Simulation summary

formula & symmetry & functional & permittivity at 633 nm (ε1) & permittivity at 633 nm (ε2) \\
\hline
WRhPt$_2$ & #59 & r²SCAN & 18 & 44 \\
Ag2IrO5 & C2/c & r²SCAN & -6.3 & 9.1 \\
Hf$_2$Pd$_2$Au & #63 & r²SCAN & 4.2 & 10 \\
Sr2Al7Si & P-4m2 & r²SCAN & 3.6 & 31 \\
HfZr$_2$Se$_4$ & #12 & r²SCAN & 2.4 & 5.5 \\
Ca$_2$Pt$_4$Ga$_3$Bi & #115 & r²SCAN & -11 & 20 \\
TiTaV$_4$ & #216 & r²SCAN & 5.9 & 43 \\
Sr$_6$Ag$_5$Zn & #65 & r²SCAN & -1.2 & 6.5 \\
Y$_2$AsTe & #194 & r2SCAN+rVV10 & 5.5 & 9.6 \\
Al & Im-3m & r²SCAN & -64 & 14 \\
Zr$_5$Hg$_3$ & #123 & r²SCAN & 1.9 & 19 \\
CaLa$_6$Zn$_5$ & #65 & r²SCAN & -9.0 & 20 \\